1. zinc blende SeZn, +2% biaxial strain parallel to (111), zero out-of-plane strain: PET-OMat-S (machine-learned potential) elastic strain energy 7.778 meV atom⁻¹, mean in-plane stress σ∥ (positive = tensile) 2.514 GPa
2. fcc Ag, (001) in-plane biaxial strain of +1.5%: PBEsol (remark: doubtful: the k-mesh, or the interpolation on it, may be too coarse) elastic strain energy 0.115 meV atom⁻¹, mean in-plane stress σ∥ (positive = tensile) 0.584 GPa